| crystal | system | functional | remark | solute contribution to the specific grain boundary resistance [fΩ m²] | Sharvin-corrected specific resistance [fΩ m²] | average reflection probability R [%] | G/A (Landauer) [×10¹⁵ S/m²] |
|---|---|---|---|---|---|---|---|
| Mn at the Σ3 (111)[1-10] symmetric tilt grain boundary in bcc Mo | solute in place of Mo, solute density per area 2.91 nm⁻² | LDA + Landauer transport | the same calculation in r2SCAN missed its lab check on pure metals' clean boundaries; what a magnetic solute adds depends strongly on the functional; the functionals differ on the solute's moment; may not be converged; its magnetic state is unsure | 0.050 | 0.808 | 50.6 | 0.6261 |